HSE06 predicts that ordered Cd0.4Zn0.6Se0.6Te0.4 (space group R3m) has a calculated smallest direct gap of 0.927 eV.
HSE06 gives PbSiAs2 (space group I-42d) a calculated smallest direct gap of 0.473 eV.